[G0W0@r2SCAN] rhombohedral NaNbO3 (R3c), start: r²SCAN, carriers: electrons: electron mass by G0W0, in the lightest direction = 1.05 mₑ, electron mass by G0W0, in the heaviest direction = 1.72 mₑ, density-of-states mass of the electrons by G0W0 = 2.45 mₑ, assured density-of-states mass of the electrons by G0W0 = 2.45 mₑ, complexity factor of the electrons by G0W0 = 2.3, assured complexity factor of the electrons by G0W0 = 2.3